Computed values

TaBO$_4$ (I4$_1$/a), gap: HSE06, wavelength: 400, thickness: 500; r2SCAN with independent particles and HSE06's gap, at 400 nm; sub-direct-gap refractive index n(400 nm) 2.32; Δn at 400 nm (for hν < direct E$_g$) 0.104